Calculated properties

We ran rev-vdW-DF2 on Ti(NMe2)4 adsorbed on bare Cu(111) (coverage 0.67 per nm², intact) and found that its shortest N_ads–Cu_surf bond distance is 2.15 Å.